{"compound": "tetragonal BiPbTh", "space_group": "P4/nmm, no. 129", "method": "r2SCAN+rVV10", "magnetic moment [Bohr magnetons per atom]": 0.00}
{"compound": "monoclinic GaLiI3", "space_group": "C2/m, no. 12", "method": "r2SCAN+rVV10", "magnetic moment [Bohr magnetons per atom]": 0.00}
{"compound": "orthorhombic TcCaO3", "space_group": "Pnma, no. 62", "method": "hybrid DFT (HSE06)", "magnetic moment [Bohr magnetons per atom]": 0.00}
{"compound": "orthorhombic Ir2NiW", "space_group": "Cmcm, no. 63", "method": "DFT (r2SCAN)", "magnetic moment [Bohr magnetons per atom]": 0.19}
{"compound": "CsFe(CO3)2", "space_group": "I-42d", "method": "DFT (r2SCAN)", "magnetic moment [Bohr magnetons per atom]": 0.00}
{"compound": "monoclinic C5H5NBrCl", "space_group": "P2_1/m, no. 11", "method": "r2SCAN+D4", "magnetic moment [Bohr magnetons per atom]": 0.00}
{"compound": "tetragonal Al2La2SrO7", "space_group": "I4mm, no. 107", "method": "DFT (r2SCAN)", "magnetic moment [Bohr magnetons per atom]": 0.00}
{"compound": "Ca2EuPt3P3", "space_group": "P-62m", "method": "r2SCAN+rVV10", "remark": "the magnetic order is undecided", "magnetic moment [Bohr magnetons per atom]": 0.73}
{"compound": "BaIrN", "space_group": "P63/mmc", "method": "r2SCAN+rVV10", "magnetic moment [Bohr magnetons per atom]": 0.00}
{"compound": "monoclinic MgWO6", "space_group": "C2, no. 5", "method": "DFT (r2SCAN)", "magnetic moment [Bohr magnetons per atom]": 0.00}
{"compound": "orthorhombic phosphonitrile chloride", "space_group": "Ama2, no. 40", "method": "rev-vdW-DF2", "magnetic moment [Bohr magnetons per atom]": 0.00}
{"compound": "monoclinic lead tetroxide", "space_group": "C2/m, no. 12", "method": "DFT (r2SCAN)", "magnetic moment [Bohr magnetons per atom]": 0.00}
{"compound": "monoclinic GaAuCl5", "space_group": "C2, no. 5", "method": "r2SCAN+D4", "magnetic moment [Bohr magnetons per atom]": 0.00}
{"compound": "tetragonal ZnTh2", "space_group": "I4/mcm, no. 140", "method": "DFT (r2SCAN)", "magnetic moment [Bohr magnetons per atom]": 0.00}
{"compound": "tetragonal Mn3CoTe4", "space_group": "P-42m, no. 111", "method": "r2SCAN+rVV10", "remark": "the magnetic order is undecided", "magnetic moment [Bohr magnetons per atom]": 0.00}
{"compound": "orthorhombic Sn3Pt2Y3", "space_group": "Cmcm, no. 63", "method": "DFT (r2SCAN)", "magnetic moment [Bohr magnetons per atom]": 0.00}
{"compound": "Li3MnFe2F12", "space_group": "P21212", "method": "r2SCAN+U", "remark": "the magnetic order is undecided", "magnetic moment [Bohr magnetons per atom]": 0.22}
{"compound": "rhombohedral Ga2Li5", "space_group": "R-3m, no. 166", "method": "DFT (r2SCAN)", "magnetic moment [Bohr magnetons per atom]": 0.00}
{"compound": "MgCuAl", "space_group": "Cmcm", "method": "DFT (r2SCAN)", "magnetic moment [Bohr magnetons per atom]": 0.00}
{"compound": "rhombohedral K2CoC2O6", "space_group": "R-3m, no. 166", "method": "DFT (r2SCAN)", "magnetic moment [Bohr magnetons per atom]": 0.00}
{"compound": "monoclinic Ru3Sr2O10", "space_group": "C2/m, no. 12", "method": "DFT (PBE)", "magnetic moment [Bohr magnetons per atom]": 0.00}
{"compound": "monoclinic Bi2Li8O7", "space_group": "Cm, no. 8", "method": "DFT (r2SCAN)", "magnetic moment [Bohr magnetons per atom]": 0.00}
{"compound": "monoclinic VCaSi2O6", "space_group": "C2/c, no. 15", "method": "hybrid DFT (HSE06)", "magnetic moment [Bohr magnetons per atom]": 0.00}
{"compound": "hexagonal rubidium phosphide", "space_group": "P6_3/mmc, no. 194", "method": "LAK", "magnetic moment [Bohr magnetons per atom]": 0.00}
{"compound": "tetragonal OsKO4", "space_group": "I4_1/a, no. 88", "method": "hybrid DFT (HSE06)", "magnetic moment [Bohr magnetons per atom]": 0.00}
{"compound": "α-zirconium nitride iodide", "space_group": "Pmmn, no. 59", "method": "vdW-DF-cx", "magnetic moment [Bohr magnetons per atom]": 0.00}
{"compound": "SiI2", "space_group": "R-3", "method": "r2SCAN+D4", "magnetic moment [Bohr magnetons per atom]": 0.00}
{"compound": "Lu4In2O", "space_group": "I4/mmm", "method": "DFT (r2SCAN)", "magnetic moment [Bohr magnetons per atom]": 0.00}
{"compound": "PuB12", "space_group": "Fm-3m", "method": "DFT (r2SCAN)", "magnetic moment [Bohr magnetons per atom]": 0.35}
{"compound": "cubic Au4SmNa", "space_group": "F-43m, no. 216", "method": "DFT (r2SCAN)", "remark": "4f moments left out", "magnetic moment [Bohr magnetons per atom]": 0.00}
{"compound": "Ca2Au2Ge", "space_group": "C2/c", "method": "DFT (r2SCAN)", "magnetic moment [Bohr magnetons per atom]": 0.00}
{"compound": "monoclinic UTlO3Cl", "space_group": "P2_1/m, no. 11", "method": "DFT (r2SCAN)", "magnetic moment [Bohr magnetons per atom]": 0.00}